Formula & Space group & Functional & Heat of formation [eV atom⁻¹] \\
\hline
Nb$_3$Au$_2$ intermetallic & I4/mmm, no. 139 & MS-B86bl & -0.23 \\